Simulation summary

With HSE06, we obtain for Ba$_{2}$LaPO$_{6}$ (space group Fm$\bar{3}$m) a theoretical electronic band gap of 5.77 eV.

Calculations on a 2D form of WZrTiS$_{6}$ with LDA yield a theoretical electronic band gap of 0.00 eV.